a free-standing (100) film of 4 cation layers cut from polar orthorhombic (Pca21) Hf0.5Zr0.5O2 (polar axis c, Hf and Zr in alternate planes, with 2 H2O taken up on each face per 26 Å² cell) was studied in r²SCAN+rVV10 (remark: not checked against measurements; sensitive to the arrangement of H; the k-mesh can miss a band edge), where its ionization potential of the positively poled surface equals 6.15 eV, its ionisation energy at the polarisation's negative face equals 6.46 eV, its electron affinity of the positive polar surface equals 1.57 eV, its EA (negative polar face) equals 1.88 eV and its computed VBM–CBM gap (counting any surface states) equals 4.58 eV.